First-principles data

At the r2SCAN + transition-state theory level, interstitial H in amorphous In-Sn-Zn oxide (In:Sn:Zn = 3:1:2) (145-atom sample no. 6) (remark: a learned potential made the glass; not checked against measurements) shows a ratio of the proton's diffusivity to the deuteron's (at 100 °C) of 3.4, a ratio of the proton's diffusivity to the deuteron's (at 200 °C) of 2.5, a ratio of the proton's diffusivity to the deuteron's (at 300 °C) of 2.1 and a ratio of the proton's diffusivity to the deuteron's (at 400 °C) of 1.9.

According to r2SCAN + transition-state theory, interstitial H in amorphous InGaZnO4 of low density (4.75 g/cm³) (168-atom sample no. 8) (remark: a learned potential made the glass; not checked against measurements) has a ratio of the proton's diffusivity to the deuteron's (at 100 °C) of 2.0, a ratio of the proton's diffusivity to the deuteron's (at 200 °C) of 1.6, a ratio of the proton's diffusivity to the deuteron's (at 300 °C) of 1.5 and a ratio of the proton's diffusivity to the deuteron's (at 400 °C) of 1.4.